Computed values

We ran DFT-r2SCAN on Cu₂Pt₂NiAl₅ (Amm2) and found that its volume is 13.4 A^3/atom.
When CdSiN₂ (Pna2₁) is calculated with DFT-HSE06, the volume is 11.8 A^3/atom.